Compound & Space group & Theory & Remark & Harmonic mean of the directional hole effective masses [mₑ] \\
\hline
LiCaSeCl & R3m & r²SCAN & doubtful & 2.537 \\
Li2SnGeBr6 & R3 & r²SCAN & doubtful: this method may have relaxed the cell to another structure than the given one & 1.345 \\